Simulation summary

bare W(110) surface, reaction Hf(NMe2)4 → Hf(NMe2)3* + NMe2* (Hf(NMe2)4 = tetrakis(dimethylamido)hafnium) at a full inhibitor layer of butyl(dimethylamino)dimethylsilane (bound by SiMe2(nBu)(NMe2) → SiC8H20N* + ½ H2; 2.0 per nm²), 1.48 nm² cell | r2SCAN+rVV10 | Bader charge of the reacting W atom at the transition state: 0.31 e | Bader charge of the reacting Hf atom at the transition state: 2.33 e | Bader charge of the reacting N atom at the transition state: -1.18 e